Computed values

rev-vdW-DF2 gives solid Ga(NMe3)H3 (molecular crystal, space group R3) a ⟨Ga–N⟩ of 2.108 Å, a smallest intermolecular H–H separation of 2.51 Å, a shortest intermolecular C···H distance of 3.10 Å, a smallest intermolecular C–C separation of 3.80 Å and a shortest intermolecular Ga···C distance of 4.22 Å. rev-vdW-DF2 predicts that solid Ga(iPr-guan)2(NMe2) (molecular solid, space group: P21/c, formula units per primitive cell: 4) has a ⟨Ga–N⟩ of 2.042 Å, a smallest intermolecular H–H separation of 2.15 Å, a shortest intermolecular C···H distance of 2.89 Å and a smallest intermolecular C–C separation of 3.63 Å.